Calculated properties

PBE0-D3(BJ)//ωB97X-D3(BJ) run on vapor-phase conversion of Sc(CH3)2Br and Al(CH3)3 into Sc(CH3)3 and Al(CH3)2Br by exchange of ligands (remark: not checked against measurements) finished: enthalpy of reaction at 298 K = 69.4 kJ/mol
CCSD(T)//ωB97X-D3(BJ) run on RuOF4 + H2O2 → RuO(OOH)F3 + HF (gas-phase protonolysis) (remark: the same calculation in ωB97M-V missed its lab check on transition metals' reaction enthalpies) finished: enthalpy of reaction at 298 K = -70.5 kJ/mol
CCSD(T)//ωB97X-D3(BJ) run on oxo-transfer reaction Pt(CH3)2(CO)2 + N2O → PtO(CH3)2(CO)2 + N2 in the gas phase (remark: the same calculation in ωB97M-V missed its lab check on transition metals' reaction enthalpies; a species has a lower, rearranged form) finished: enthalpy of reaction at 298 K = 22.6 kJ/mol
PW6B95-D3(BJ)//ωB97X-D3(BJ) run on gas-phase protolysis WH2Cp2 + PH3 → WH(PH2)Cp2 + H2 (remark: the same calculation in ωB97M-V missed its lab check on transition metals' reaction enthalpies) finished: enthalpy of reaction at 298 K = -5.4 kJ/mol
r2SCAN-D4//ωB97X-D3(BJ) run on gas-phase protolysis SiCl(CH3)3 + CH3C(O)OH → SiCl(CH3)2(OC(CH3)(O)) + CH4 finished: enthalpy of reaction at 298 K = -101.1 kJ/mol
r2SCAN-D4//ωB97X-D3(BJ) run on Al(C2H5)Cl2 + HCl → AlCl3 + C2H6 (gas-phase protonolysis) finished: enthalpy of reaction at 298 K = -150.3 kJ/mol
r2SCAN-D4//ωB97X-D3(BJ) run on the gas-phase abstraction Ru(EtCp)2 + F → Ru(cyclo[C(CH2CH2)CHCHCHCH])(EtCp) + HF (remark: the same calculation in ωB97M-V missed its lab check on transition metals' reaction enthalpies) finished: enthalpy of reaction at 298 K = -154.2 kJ/mol
ωB97M-V//ωB97X-D3(BJ) run on the gas-phase protolysis SiHI(CH3)2 + HI → SiHI2CH3 + CH4 finished: enthalpy of reaction at 298 K = -73.6 kJ/mol, reaction free energy ΔG at 100 °C and 1 bar = -70.6 kJ/mol, reaction free energy ΔG at 200 °C and 1 bar = -69.4 kJ/mol, reaction free energy ΔG at 300 °C and 1 bar = -67.9 kJ/mol, reaction free energy ΔG at 400 °C and 1 bar = -66.3 kJ/mol
r2SCAN-D4//ωB97X-D3(BJ) run on SiH3OCH3 + H2 → SiH4 + CH3OH (gas-phase protonolysis) finished: enthalpy of reaction at 298 K = 79.1 kJ/mol
ωB97M-V//ωB97X-D3(BJ) run on gas-phase abstraction Nb((CH3)3CN)(N(CH3)2)3 + CH3 → Nb((CH3)3CN)(CH3NCH2)(N(CH3)2)2 + CH4 (remark: this method missed its lab check on transition metals' reaction enthalpies) finished: enthalpy of reaction at 298 K = -69.3 kJ/mol, reaction free energy ΔG at 100 °C and 1 bar = -75.1 kJ/mol, reaction free energy ΔG at 200 °C and 1 bar = -76.2 kJ/mol, reaction free energy ΔG at 300 °C and 1 bar = -77.2 kJ/mol, reaction free energy ΔG at 400 °C and 1 bar = -78.1 kJ/mol
PBE0-D3(BJ)//ωB97X-D3(BJ) run on the gas-phase protolysis IrCl(CO)3 + (CH3)3CNH2 → Ir((CH3)3CNH)(CO)3 + HCl (remark: the same calculation in ωB97M-V missed its lab check on transition metals' reaction enthalpies) finished: enthalpy of reaction at 298 K = 89.2 kJ/mol
r2SCAN-D4//ωB97X-D3(BJ) run on SnHCl + H2 → SnH2 + HCl (gas-phase protonolysis) finished: enthalpy of reaction at 298 K = 132.2 kJ/mol
r2SCAN-D4//ωB97X-D3(BJ) run on MoO2BrF + HF → MoO2F2 + HBr (gas-phase protonolysis) (remark: the same calculation in ωB97M-V missed its lab check on transition metals' reaction enthalpies) finished: enthalpy of reaction at 298 K = -1.2 kJ/mol
PBE0-D3(BJ)//ωB97X-D3(BJ) run on the gas-phase protolysis BBr3 + H2O2 → BBr2OOH + HBr finished: enthalpy of reaction at 298 K = -55.1 kJ/mol
CCSD(T)//ωB97X-D3(BJ) run on insertion ReCl5(g) + SiCl2(g) → Re(SiCl3)Cl4(g) (remark: the same calculation in ωB97M-V missed its lab check on transition metals' reaction enthalpies; strong spin-orbit coupling is left out; an atom bridges the metal and another atom in the product) finished: enthalpy of reaction at 298 K = -185.9 kJ/mol
r2SCAN-D4//ωB97X-D3(BJ) run on gas-phase reaction of Nb((CH3)3CN)(N(CH3)2)3 with CH3OH to form the addition product Nb((CH3)3CNH)(N(CH3)2)3(CH3O) (remark: not checked against measurements) finished: enthalpy of reaction at 298 K = -86.2 kJ/mol